compound, system, method, remark, C_Q(¹⁷O) [MHz]
underdense amorphous InGaZnO₄ of density 5.24 g/cm³, "O atom (bonded to 2 In and 1 Zn; 3.25 Å from the defect) at an O vacancy (charge 0; the missing O was bonded to 2 Ga and 1 Zn; nearest metals Zn at 1.5 Å, Ga at 1.5 Å, Ga at 2.6 Å, In at 3.3 Å and In at 3.8 Å)", LAK on r2SCAN geometries, such values missed their lab check; a learned potential made the glass; includes a lasting rearrangement of the glass, 3.28